With r²SCAN+rVV10, we obtain for Ni$_4$Pt$_2$Pd$_2$Co (space group Imm2, No. 44) (remark: doubtful: it includes the strain energy of another functional's geometry) an energy of mixing ΔE$_{mix}$ (reference states: CoPt$_4$Ni$_4$ and CoPd$_4$Ni$_4$, both in space group I4/mmm) of -7.005 meV/atom.